Simulation summary

Formula	Symmetry	Case	Theory	Remark	Result	experimental value
orthorhombic VInSe₄	Pmn2₁, no. 31	ε_biax = -1.6% in the (001) plane	PBE+D3(BJ)	-	volume per atom 21.6 Å3/atom	-
Ba2MnSnO6	P-3m1	-	DFT (PBE)	without LO-TO splitting	ω_max(Γ) 601 cm⁻¹	-
orthorhombic AuAsSSe	Amm2, no. 38	P = 1 GPa	DFT (PBEsol)	-	cell length a 3.760 Å; lattice constant b 3.470 Å; ρ_calc 8.029 g/cc; average nearest-neighbor distance ⟨d_NN⟩ 2.538 Å; mean bond length between the As site and its 8 nearest neighbours 2.863 Å	-
tetragonal SnTi₂PbO₆	P4/mmm, no. 123	-	DFT (PBEsol)	-	computed min. direct gap 1.229 eV	-
W3VS2Se6	Pm	-	PBE+D3(BJ)	-	formation energy from the elements -0.67 eV/atom	-
CaCu5-type Ni₅La	-	biaxially strained by +1% in the (0001) plane, cell otherwise fixed	DFT (PBEsol)	-	net magnetic moment μ 0.21 μB per atom	-
rhombohedral GeSiN₂	R3m, no. 160	ε_biax = +2% in the (0001) plane	PBE+D3(BJ)	-	cell length a 3.004 Å; lattice constant c 21.01 Å; ρ_calc 3.906 g/cc; average nearest-neighbor distance ⟨d_NN⟩ 1.833 Å; d_min(Ge–first shell) 2.032 Å; maximum distance from Ge to its first-shell neighbors 2.032 Å	-
stishovite (SiO2)	P42/mnm	+2.4% uniaxial strain along [110], other dimensions held	DFT (PBEsol)	-	ε(0) 12.4	unstrained SiO2 (phase not stated): static permittivity = 3.9
InAlSb2	P-4m2	+0.8% uniaxial strain along [001]	PET-MAD-S 1.6+D3(BJ) (machine-learned potential)	-	frequency of the lowest Γ-point optical mode (negative values denote imaginary frequencies) 46.15 cm⁻¹	-
cubic perovskite NbKO₃	-	-	DFT (PBEsol)	-	cell length a 3.984 Å; ρ_calc 4.728 g/cc; average nearest-neighbor distance ⟨d_NN⟩ 2.157 Å; d_min(K–first shell) 2.817 Å; maximum distance from K to its first-shell neighbors 2.817 Å	a = 4.02 Å (E2_1 (perovskite type)), density = 4.634 g/cm³ (cubic perovskite, calculated from crystal structure)
monoclinic VTa₃B₄	Pm, no. 6	-	DFT (PBE)	-	computed band gap E_g 0.00 eV	-
cubic PbCdCs₂Br₆	Fm3̄m, no. 225	ε_biax = -2% in the (001) plane	PBE+D3(BJ)	-	computed band gap E_g 1.64 eV	-